Compound & Symmetry & Theory & abs(C_Q) for Cl [MHz] & Position of the highest-frequency peak in the chlorine NQR spectrum [MHz] \\
\hline
PaOCl & C2/m & r2SCAN+rVV10 & 0.809 & 0.420 \\